Calculations on a Si₂Ge≡Ge• centre near the SiO2/relaxed Si0.5Ge0.5(001) interface (0.5 Å into the Si0.5Ge0.5 from interface 2, total charge 0, reaction: Ge-H + NH3 → Ge-NH2 + H2) with HISS (remark: one path at one site in one model; the bonds that change differ from those named; an end point may not be fully relaxed; not checked against measurements) yield an initial-state energy relative to the isolated neutral passivated site and gas-phase NH3 of 0.15 eV, an E(TS) w.r.t. isolated passivated site (q = 0) + gas-phase NH3 of 1.79 eV and a FS energy vs. lone neutral passivated center and NH3(g) of 1.43 eV.